Calculated properties

tetragonal PtMo4Ta5(101) surface (No. 123), film 9.5 angstroms in thickness by DFT-PBEsol -> density of states within about 0.2 eV of the Fermi energy 0.895 states/eV per atom
tetragonal Ru2Ba3O7 (No. 139), Cl dopant on an O site (site 2 of 3), 14.3% Cl doping by DFT-HSE06 -> density of states within about 0.4 eV of the Fermi energy 0.070 states/eV per atom, spin polarisation in the vicinity of the Fermi level -92.00 %, total spin moment per cell 3 μB, maximum local spin moment 1.212 μB
Ag3Sn (I4/mmm), Zn substituting for Ag (site 1 of 2), 1 in 24 by PET-OMAD-S (machine-learned potential) -> ΔE_sub 0.13 eV
SrPd4In (F-43m) by DFT (LDA) -> density of states within about 0.4 eV of the Fermi energy 0.454 states/eV per atom
monoclinic Ga3AuHf3(001) surface (No. 12), film 12.5 angstroms in thickness by DFT-r2SCAN -> electron work function 4.22 eV
Ru2BaAs2, (101)-oriented film, roughly 8 angstroms thick, using the ordered phase's crystallographic axes, outermost arsenic atoms replaced by phosphorus by DFT (LDA) -> electron work function 4.23 eV
hexagonal GaZnBa (No. 194), neutral Ga vacancy defect, supercell size: 24 atoms, reference: pure elements by DFT-PBEsol -> formation energy 1.08 eV
triclinic Zn4Ag4Au5 (No. 2), neutral Zn vacancy defect, 26-atom simulation cell by DFT-r2SCAN -> density of states within about 0.4 eV of the Fermi energy 0.291 states/eV per atom
LaGa2Al4 (Cmmm) by DFT (LDA) (remark: doubtful: it includes the strain energy of another functional's geometry) -> E_f -0.30 eV/atom
Mg3CuAl3Ge2 (P-62m) by r2SCAN+D3(BJ) -> E_f -0.20 eV/atom
BaRuIn3 (R-3m) by DFT-PBEsol -> density of states within about 0.4 eV of the Fermi energy 0.535 states/eV per atom
RaCa2Sb2 (P-3m1), Sn substituting for Sb, 1 in 12 by DFT-HSE06 (remark: doubtful: it includes the strain energy of another functional's geometry) -> ΔE_sub 2.16 eV
SrNiSnSi (Pm) by DFT-r2SCAN -> cell volume per atom 21.3 Å3/atom
NbMo3N4 (P3m1) by DFT-PBEsol -> bulk modulus K 368 GPa
monoclinic Al8GaInN4P6 (No. 8) by DFT-r2SCAN -> formation energy referenced to the R3m phases of InAl4N2P3 and GaAl4N2P3 -4.787 meV atom⁻¹
Ga3As2Sb (P-4m2), neutral As-on-Sb antisite, 24-atom cell by WC -> theoretical HOMO-LUMO energy gap ΔE_HL 0.000 eV
tetragonal Rh2LaB2N(100) surface (No. 139), film 9.7 angstroms in thickness by DFT-PBEsol -> surface energy σ 2.13 J/m^2
Ti2VSi6 (C222), (001) surface, 6.5 Å film by DFT-r2SCAN -> density of states within about 0.2 eV of the Fermi energy 0.850 states/eV per atom
half-Heusler TiPtGe (F-43m), Nb substituting for Ti, 1 in 8 by OFR2 -> ΔE_sub 1.70 eV
orthorhombic ReMoS4 (No. 59), 2D sheet, 2 monolayers by rev-vdW-DF2 -> density of states within about 0.2 eV of the Fermi energy 0.480 states/eV per atom
Sc4Ni2GaGe4 (C2/m) by SevenNet-0 (machine-learned potential) -> bulk modulus K 108 GPa
Rb4KNaSb2 (P-6m2), Sn substituting for Sb (next to 3 K and 8 Rb), 1 in 8 by DFT-r2SCAN -> ΔE_sub 1.88 eV
trigonal Ti6N (No. 162), neutral N vacancy defect, 28-atom simulation cell by HISS -> density of states within about 0.4 eV of the Fermi energy 0.435 states/eV per atom
orthorhombic Al3GaInSb5(010) surface (No. 44), film 6.6 angstroms in thickness by HSEsol -> electron affinity 4.66 eV